DFT results

Compound; System; Theory; Remark; Result
an adlayer of TiCp on Si/Ti-terminated C54-TiSi2(131) (axes a < b < c); 1.11 nm² cell; r2SCAN+rVV10//rev-vdW-DF2; "not checked against measurements; at best metastable in rev-vdW-DF2"; E_form per adsorbate (mean, 5.4 nm⁻², reference states Ti(s), CH4(g), H2(g)) 5.13 eV
an adlayer of atomic N on Si-terminated MnP-type RhSi(011) (axes b < a < c); 1.58 nm² cell; r2SCAN+rVV10//rev-vdW-DF2; "not checked against measurements; the surface itself rearranges; at best metastable in rev-vdW-DF2; may be too high, as it was run without spin"; ΔEf per adsorbate at 13.9 nm^-2 vs. N2(g), mean 0.67 eV
β-Mo2N(001) slab with a layer of P adatoms on its Mo/N-terminated surface; 1.08 nm² cell; optB88-vdW//rev-vdW-DF2; not checked against measurements; adsorbate formation energy averaged over the layer, 18.5 nm⁻², with chemical potentials set by PH3(g) and H2(g) -0.58 eV
C/RuAl(110) adlayer system with atomic C on the mixed Al/Ru termination; 1.01 nm² cell; rev-vdW-DF2; not checked against measurements; "adsorbate formation energy averaged over the layer, 1.0 nm⁻², with chemical potentials set by CH4(g) and H2(g) 1.25 eV; adsorbate formation energy averaged over the layer, 3.9 nm⁻², with chemical potentials set by CH4(g) and H2(g) 1.19 eV; adsorbate formation energy averaged over the layer, 4.9 nm⁻², with chemical potentials set by CH4(g) and H2(g) 1.46 eV; adsorbate formation energy averaged over the layer, 5.9 nm⁻², with chemical potentials set by CH4(g) and H2(g) 1.66 eV; adsorbate formation energy averaged over the layer, 7.9 nm⁻², with chemical potentials set by CH4(g) and H2(g) 1.90 eV; adsorbate formation energy averaged over the layer, 8.9 nm⁻², with chemical potentials set by CH4(g) and H2(g) 2.06 eV"
adlayer of RhCp on Rh(211); 1.78 nm² cell; r2SCAN+rVV10//rev-vdW-DF2; "not checked against measurements; the slab's lower magnetic state isn't used"; "E_form per adsorbate (mean, 0.6 nm⁻², reference states Rh(s), CH4(g), H2(g)) 4.55 eV; E_form per adsorbate (mean, 1.1 nm⁻², reference states Rh(s), CH4(g), H2(g)) 4.41 eV; E_form per adsorbate (mean, 1.7 nm⁻², reference states Rh(s), CH4(g), H2(g)) 4.59 eV; E_form per adsorbate (mean, 2.2 nm⁻², reference states Rh(s), CH4(g), H2(g)) 4.60 eV; E_form per adsorbate (mean, 2.8 nm⁻², reference states Rh(s), CH4(g), H2(g)) 4.71 eV; E_form per adsorbate (mean, 3.4 nm⁻², reference states Rh(s), CH4(g), H2(g)) 4.85 eV"
acetylacetonate (acac) adlayer on Al/Ir-terminated IrAl(110); 1.02 nm² cell, acac: acetylacetonate; RPBE//rev-vdW-DF2; "not checked against measurements; the surface itself rearranges"; coverage-dependent average formation energy per adsorbate, θ = 2.9 nm⁻², relative to CH4, H2O and H2 in the gas phase 6.51 eV
O/RhAl(110) adlayer system with atomic O on the mixed Al/Rh termination; 1.01 nm² cell; rev-vdW-DF2; not checked against measurements; "ΔEf per adsorbate at 1.0 nm^-2 vs. O2(g), mean -2.99 eV; ΔEf per adsorbate at 4.0 nm^-2 vs. O2(g), mean -3.18 eV; ΔEf per adsorbate at 5.9 nm^-2 vs. O2(g), mean -3.10 eV; ΔEf per adsorbate at 7.9 nm^-2 vs. O2(g), mean -3.06 eV"
CH3C adlayer on the Si-terminated IrSi(011) surface (axes b < a < c); 1.57 nm² cell; RPBE//rev-vdW-DF2; "not checked against measurements; the surface itself rearranges; lies above a mixture of thinner and denser layers in rev-vdW-DF2"; adsorbate formation energy averaged over the layer, 8.3 nm⁻², with chemical potentials set by CH4(g) and H2(g) 3.28 eV
adlayer of NH2 on the Al termination of Al3Ta(110); 1.4 nm² cell; optB88-vdW//rev-vdW-DF2; "not checked against measurements; the surface itself rearranges"; "adsorbate formation energy averaged over the layer, 8.6 nm⁻², with chemical potentials set by NH3(g) and H2(g) -0.93 eV; adsorbate formation energy averaged over the layer, 11.5 nm⁻², with chemical potentials set by NH3(g) and H2(g) -0.83 eV; adsorbate formation energy averaged over the layer, 12.9 nm⁻², with chemical potentials set by NH3(g) and H2(g) -0.76 eV"
F/CoSi2(110) adlayer system with atomic F on the mixed Co/Si termination; 1.21 nm² cell; RPBE//rev-vdW-DF2; "not checked against measurements; the surface itself rearranges; may be far too high, as forms that rebuild the surface were set aside"; "ΔEf per adsorbate at 14.8 nm^-2 vs. F2(g), mean -3.28 eV; ΔEf per adsorbate at 16.5 nm^-2 vs. F2(g), mean -3.20 eV; ΔEf per adsorbate at 17.3 nm^-2 vs. F2(g), mean -3.08 eV"
SiF(ads) on Ir(211); 1.09 nm² cell; RPBE//rev-vdW-DF2; -; coverage-dependent average formation energy per adsorbate, θ = 11.0 nm⁻², relative to HF, SiH4 and H2 in the gas phase -2.35 eV
an adlayer of atomic Cl on Si-terminated HfSi(210) (axes b < c < a); 1.07 nm² cell; r2SCAN+rVV10//rev-vdW-DF2; "not checked against measurements; the surface itself rearranges"; ΔEf per adsorbate at 9.4 nm^-2 vs. Cl2(g), mean -2.16 eV